## cubic GeTe [Fm-3m]
r²SCAN results
net magnetization: 0.0 μB per atom

## hafnium tantalum tungsten nitride (Hf<sub>2</sub>Ta<sub>4</sub>W<sub>2</sub>N<sub>9</sub>) [Amm2]
r²SCAN results
net magnetization: 0.0 μB per atom

## DyPaO4 [I41/amd]
r²SCAN results
remark: 4f moments left out
net magnetization: 0.0 μB per atom

## α-Al<sub>2</sub>O<sub>3</sub>
HSE06 results
net magnetization: 0.0 μB per atom